{"compound": "PtTa5", "space_group": "#10", "method": "SG4", "calculated bandgap [eV]": 0.00}
{"compound": "NiCuAg2Hf8", "space_group": "#139", "method": "HSE06", "calculated bandgap [eV]": 0.00}
{"compound": "chalcostibite copper antimony disulfide", "method": "DD-r²SCANH", "calculated bandgap [eV]": 1.53, "lab value": "band gap = 1.5 eV (direct, p-type)"}
{"compound": "NbHfAsP", "space_group": "#187", "system": "constrained to the HfZrAsP lattice", "method": "HSE06", "calculated bandgap [eV]": 0.00}
{"compound": "In4CsBr5", "space_group": "#87", "method": "WC", "calculated bandgap [eV]": 1.94}
{"compound": "ZnBeS2", "space_group": "#31", "method": "HSE06", "calculated bandgap [eV]": 3.91}
{"compound": "Ga3PSb2", "space_group": "#156", "system": "at 0.5 GPa", "method": "HSE06", "calculated bandgap [eV]": 0.00}
{"compound": "VTa3C2Si2", "space_group": "#6", "method": "HSE06", "calculated bandgap [eV]": 0.00}
{"compound": "chlorogermane", "space_group": "#36", "system": "at 4 GPa", "method": "LMBJ", "calculated bandgap [eV]": 6.29}
{"compound": "Co4NiPtGa6", "space_group": "I4/mmm", "system": "at 5 GPa", "method": "HISS", "calculated bandgap [eV]": 0.00}
{"compound": "Al2CuPt3", "space_group": "#156", "method": "HSE06", "calculated bandgap [eV]": 0.00}
{"compound": "CuCdAlTe3", "space_group": "Cm", "method": "WC", "calculated bandgap [eV]": 0.38}